DFT results

compound, symmetry, functional, calculated min. direct gap [eV]
AgZnF3, Pm-3m, SCAN, 2.592